Simulation summary

| formula | space group | theory | log moment slope with log volume | hydrostatic bulk modulus [GPa] |
|---|---|---|---|---|
| orthorhombic MnCr2RuO8 | Cmmm | r2SCAN+U | 1.16 | 226 |